Simulation summary

α-quartz O<sub>2</sub>Si, Al<sub>i</sub> by DD-RSH-CAM (remark: a lower state may be missing; a charge may not be stable; the host's gap may be too wide; this method missed its lab check) -> transition level below conduction band (-1/-2) 0.28 eV, transition level below conduction band (-2/-3) 0.21 eV
interstitial H in non-crystalline Sn-Zn oxide of metal ratio Sn:Zn = 1:2, sample-averaged value by HISS (remark: a learned potential made the glass; not checked against measurements) -> transition level below conduction band (+1/-1, between each charge's most stable site, counting only the hydride at -1) -0.45 eV
one Cl atom replacing one O atom in amorphous In-Ga oxide (In:Ga atomic ratio 1:5), mean value over the sites by HSE06 (relaxed in HSE06) (remark: a learned potential made the glass; not checked against measurements; some of its traps are shallow in r2SCAN, and may ionise in a larger cell) -> transition level below conduction band (+1/-1) -0.50 eV
GaAl7N8 in Cm, interstitial Mg, an ordered alloy by HSE06 hybrid DFT (remark: a lower state may be missing; the carriers may be the host's own; the host's gap may be too narrow; this method missed its lab check) -> transition level below conduction band (+2/0) 1.04 eV
vacancy of B beside O on N's site in free-standing monolayer h-BN by HSE06 hybrid DFT (remark: the conduction band edge is a weakly bound state; such values missed their lab check) -> transition level below conduction band (0/-1) 2.77 eV
intact O<sub>2</sub> molecule in the interstitial space of amorphous In–Ga–Zn oxide (In/Ga/Zn = 2/1/1), located by a void, where at net charge 0 it sits as triplet molecular O<sub>2</sub>, one end forming a 2.56 Å In–O bond and the other O free of metal bonds by HSE06 hybrid DFT (remark: a learned potential made the glass; not checked against measurements, and a related check on crystals missed; one site in one model) -> transition level below conduction band (0/-2) 0.64 eV, transition level below conduction band (0/-1) 0.78 eV, transition level below conduction band (-1/-2) 0.49 eV
sinoite (N<sub>2</sub>OSi<sub>2</sub>), Co<sub>Si</sub> by DD-RSH-CAM (remark: less sure for a partly filled d or f shell; a charge may not be stable; the carriers may be the host's own; the host's gap may be too wide; this method missed its lab check) -> transition level below conduction band (-2/-4) 0.07 eV
one F atom replacing one O atom in amorphous Ga-Zn oxide (Ga:Zn atomic ratio 1:1), 3-fold O site, pre-defect distances 1.84/1.89 Å to Ga and 1.91 Å to Zn by DD-PBE0 (remark: a learned potential made the glass; not checked against measurements; one site in one model; one of its charges may have a lower form; includes a lasting rearrangement of the glass) -> transition level below conduction band (+1/-1) 0.36 eV